Computed values

Formula  Space group  Method  Result
rhombohedral Mg₂AsBr  R3̄m  HSE06  volume 22.9 Å3/atom
hexagonal Tb₆CrTe₂(101̄0)  P6̄2m  r²SCAN  surface energy γ 0.70 J m-2